Task: estimate the rev-vdW-DF2 result for a neutral Ca interstitial in CaY2Se4 (space group P2/m) (28-atom cell) (remark: doubtful).
Answer: net spin moment of the cell 0.332 μB and largest spin moment on one atom 0.030 μB

Q: What does DFT-PBEsol give for a neutral Fe-on-Cr antisite defect in CrFe2Ni5 intermetallic (space group I4/mmm, tetragonal) (32-atom supercell) (remark: doubtful)?
A: The mean outward shift of the defect site's first shell of neighbours is 0.003 Å and the largest shift of a host atom is 0.008 Å.

Task: estimate the DFT (r2SCAN) result for the (101) surface of Zr4CuAs (space group P4/mcc) (6.2 Å film).
Answer: work function 3.5 eV

Task: estimate the mTASK result for Ag2HfCl6 (space group P-31m) (remark: doubtful).
Answer: hole mass (harmonic mean over directions) 2.400 m_e